With HSE06-D3(BJ)//r2SCAN+rVV10, we obtain for the reaction O-H* + SiMe3(NMe2) → O-SiMe3* + HNMe2 (first ligand exchange) on amorphous HfO2 with 6.7 OH per nm² (1.19 nm² cell) (remark: r2SCAN+rVV10 missed its lab check on barriers; one patch of a glass that a learned potential made; the saddle covers only part of the step) an activation energy from the adsorbed state of 1.08 eV, a relative energy of the transition state (zero = separated reactants) of -0.16 eV, a reverse reaction barrier relative to the adsorbed product state of 1.42 eV and an overall reaction barrier, maximum energy rise from any state to a subsequent state, including product desorption of 1.08 eV.
Calculations on the etch step (*Si)2(*SiH)SiF + HF(g) + H2O(g) → (*Si)(*SiH)SiF2 + *SiH + H2O(g) (HF breaking the Si-Si back bond, with H2O as the proton's relay; biaxially strained by -2%) on (2×1) Si(100) with one hydrogen atom chemisorbed on each atom of the surface dimers (lateral cell size: 1.14 nm²) with HSE06-D3(BJ)//r2SCAN+rVV10 with a ωB97M-V cluster correction (remark: r2SCAN+rVV10 missed its lab check on barriers; a higher saddle may lie on the way; the saddle covers only a later part of the step) yield an activation energy from the adsorbed state of 1.47 eV and a transition state energy ETS referenced to the free reactants of 0.68 eV.